Computed values

r²SCAN run on Ca₂LaSbO₆ (No. 14) finished: percent change of axes for 1 percent of volume (a) = 0.33, percent change of axes for 1 percent of volume (b) = 0.27, percent change of axes for 1 percent of volume (c) = 0.38
r²SCAN run on Co₂Al₉ (No. 14) finished: percent change of axes for 1 percent of volume (a) = 0.35, percent change of axes for 1 percent of volume (b) = 0.31, percent change of axes for 1 percent of volume (c) = 0.33
r²SCAN run on Zr₅Ge₃ (No. 193) finished: percent change of axes for 1 percent of volume (a) = 0.30, percent change of axes for 1 percent of volume (c) = 0.39
r²SCAN run on Ca3Al2O6 (I4/mmm) finished: percent change of axes for 1 percent of volume (a) = 0.31, percent change of axes for 1 percent of volume (c) = 0.39
r²SCAN run on ZnBeS₂ (No. 122) finished: percent change of axes for 1 percent of volume (a) = 0.32, percent change of axes for 1 percent of volume (c) = 0.36
r2SCAN+rVV10 run on BaP₃ (No. 12) finished: percent change of axes for 1 percent of volume (a) = 0.37, percent change of axes for 1 percent of volume (b) = 0.31, percent change of axes for 1 percent of volume (c) = 0.25
r²SCAN run on BaSr2GaO4F (I4/mcm) finished: percent change of axes for 1 percent of volume (a) = 0.37, percent change of axes for 1 percent of volume (c) = 0.25
r²SCAN run on AgCuHgGeS4 (I-4) finished: percent change of axes for 1 percent of volume (a) = 0.29, percent change of axes for 1 percent of volume (c) = 0.42